Calculated properties

Within DFT (PBEsol), Zr3Lu4O12 in P1, #1 is found to have a GH of 78.84 GPa, a polycrystalline Young's modulus (Hill) of 206.9 GPa and a Poisson's ratio (Hill) of 0.312.